Computed values

| formula | case | method | remark | carrier fraction in layer 1 (counted from the bottom) at 1×10¹³ cm⁻² electron doping | carrier fraction in layer 2 (counted from the bottom) at 1×10¹³ cm⁻² electron doping | carrier fraction in layer 3 (counted from the bottom) at 1×10¹³ cm⁻² electron doping | carrier fraction in layer 1 (counted from the bottom) at 3×10¹³ cm⁻² electron doping | carrier fraction in layer 2 (counted from the bottom) at 3×10¹³ cm⁻² electron doping | carrier fraction in layer 3 (counted from the bottom) at 3×10¹³ cm⁻² electron doping |
|---|---|---|---|---|---|---|---|---|---|
| 3-layer WS2 nanosheet with mirror-symmetric AbA–BcB–AbA stacking | sites lettered from the bottom, anions in capitals, doped by two symmetric gates, carriers at 300 K, atoms held fixed | r2SCAN+rVV10 | not checked against measurements | 0.39 | 0.22 | 0.39 | 0.40 | 0.20 | 0.40 |
| 3-layer H-MoTe2 with AbA CaC AbA stacking | sites lettered from the bottom, anions in capitals, doped by two symmetric gates, carriers at 300 K, atoms held fixed | rev-vdW-DF2 with spin-orbit coupling | not checked against measurements | 0.23 | 0.53 | 0.23 | 0.26 | 0.48 | 0.26 |